DFT results

loss of one H from AlH2(N(CH3)3)* to form AlH(N(CH3)3)* and H* on iridium (111) / harmonic transition-state theory on r²SCAN+rVV10//rev-vdW-DF2 (remark: the same calculation in rev-vdW-DF2 missed its lab check on barriers) / log10 of the forward rate constant in s⁻¹ (200 °C): 11.9 / log10 of the forward rate constant in s⁻¹ (300 °C): 12.2 / log10 of the forward rate constant in s⁻¹ (400 °C): 12.3
adsorbate-free Ru(0001), Co atom (in C5H5Co; bonded to 5 C, and to 3 Ru of the surface) of the adsorbed product of the step Co(C5H5)(CO)* → Co(C5H5)* + CO* (earlier: CoCp(CO)2 dissociates at its bond to CO), adsorption density 0.99 nm⁻² / RPBE ΔSCF on r²SCAN+rVV10 geometries (remark: its lab check passed, but had no case like this; not fully relaxed in its magnetic state; may be in another magnetic state; its calibration, in a metal, may not carry over; the product may have lower forms; less sure for a transition metal in a compound) / core-level Co 2p3/2 binding energy (from the Fermi level, calibrated to one measured line): 778.47 eV
OH-terminated amorphous HfO2 (6.7 OH nm⁻²), full inhibitor layer of hexamethyldisilazane (bound by SiMe3(NHSiMe3) + H* → SiC3H9* + SiC3H11N), 1.19 nm² slab cell, inhibitor loading 2.5 molecules/nm² / r²SCAN+rVV10 (remark: one patch of a glass that a learned potential made; this layer may not form) / highest occupied level of the slab (relative to vacuum): -5.53 eV / lowest unoccupied level of the slab (relative to vacuum): -1.16 eV
AlN(0001) with every outermost Al atom capped, 75% by NH2 and 25% by NH3, bis(cyclopentadienyl)ruthenium adsorbed, 1.00 nm² of surface per supercell / ωB97M-V//r²SCAN+rVV10 (remark: not checked against measurements; the polar slab has an unscreened field) / molecular adsorption energy (negative if bound): -0.65 eV